First-principles data

Calculations on monoclinic BaSe2O5 (space group P21/c, monoclinic) with r²SCAN yield a bulk modulus of 39 GPa.
With r²SCAN, we obtain for Sc2CuAs2 (space group P63/mmc) a bulk modulus of 102 GPa.
With r²SCAN+U, we obtain for cubic Sr3Fe2Ge3O12 (space group Ia-3d, cubic) a bulk modulus of 136 GPa.
Calculations on orthorhombic Er2YbS4 (space group Pnma, orthorhombic) with r²SCAN yield a bulk modulus of 73 GPa.
With r²SCAN, we obtain for HfPd2Pt5 (space group Fmmm) a bulk modulus of 235 GPa.
With r²SCAN, we obtain for tetragonal ZrIrAl5 (space group P4/mmm, tetragonal) a bulk modulus of 127 GPa.
Calculations on orthorhombic NbCrFe (space group Imma, orthorhombic) with r²SCAN yield a bulk modulus of 189 GPa.
With r²SCAN, we obtain for Ca3PtZn8 (space group R-3m) a bulk modulus of 73 GPa.
With r²SCAN+rVV10, we obtain for monoclinic Ba6IrAu (space group C2/m, monoclinic) a bulk modulus of 12 GPa.
Calculations on Nb2V3Ge (space group P63/mmc) with r²SCAN yield a bulk modulus of 191 GPa.
With r²SCAN+rVV10, we obtain for BaAu2InBi (space group I-4m2) a bulk modulus of 63 GPa.
Calculations on tetragonal TaMo7 (space group P4/mmm, tetragonal) with r²SCAN yield a bulk modulus of 265 GPa.
Calculations on orthorhombic Zr2AuN (space group Cmcm, orthorhombic) with r²SCAN yield a bulk modulus of 180 GPa.
Calculations on orthorhombic Sr6AgIn5 (space group Cmmm, orthorhombic) with r²SCAN yield a bulk modulus of 31 GPa.
Calculations on rhombohedral MnAu6Zn8 (space group R-3, rhombohedral) with r²SCAN yield a bulk modulus of 108 GPa.
With r²SCAN, we obtain for tetragonal Ti2Co2Cu2GaAl (space group P-4m2, tetragonal) a bulk modulus of 155 GPa.
With r²SCAN, we obtain for hexagonal TmAuGe (space group P63mc, hexagonal) a bulk modulus of 107 GPa.
With r²SCAN, we obtain for orthorhombic LaCu2AsN (space group Cmcm, orthorhombic) a bulk modulus of 121 GPa.
With r²SCAN, we obtain for tetragonal PtCuIn4 (space group P4/mmm, tetragonal) a bulk modulus of 86 GPa.
With r²SCAN, we obtain for hexagonal La10Sn3Bi3 (space group P-62m, hexagonal) a bulk modulus of 49 GPa.
With r²SCAN, we obtain for Sc2Mg3 (space group P4/mmm) a bulk modulus of 49 GPa.
Calculations on Ba3Ag4Al2 (space group C2/m) with r²SCAN yield a bulk modulus of 34 GPa.
With r²SCAN, we obtain for monoclinic Ba4Mg3Ag2 (space group C2/m, monoclinic) a bulk modulus of 16 GPa.
Calculations on tetragonal MnFeIr2 (space group P4/mmm, tetragonal) with r²SCAN yield a bulk modulus of 233 GPa.
With r²SCAN, we obtain for orthorhombic BaZn(CN2)2 (space group Pbca, orthorhombic) a bulk modulus of 48 GPa.
Calculations on tetragonal La2IrPdC (space group P4/mmm, tetragonal) with r²SCAN yield a bulk modulus of 109 GPa.
With r²SCAN+U, we obtain for CaLaCoO4 (space group I4mm) a bulk modulus of 171 GPa.
Calculations on Pd9SnSb2 (space group P4/mmm) with r²SCAN yield a bulk modulus of 161 GPa.
With r²SCAN+rVV10, we obtain for monoclinic Ba2CaYSe4 (space group P2/m, monoclinic) a bulk modulus of 54 GPa.
Calculations on LaY2Sn7 (space group Cmmm) with r²SCAN yield a bulk modulus of 61 GPa.
Calculations on hexagonal Na6MnSe4 (space group P63mc, hexagonal) with r²SCAN+rVV10 yield a bulk modulus of 29 GPa.
Calculations on hexagonal Ti6CoP2 (space group P-62m, hexagonal) with r²SCAN yield a bulk modulus of 157 GPa.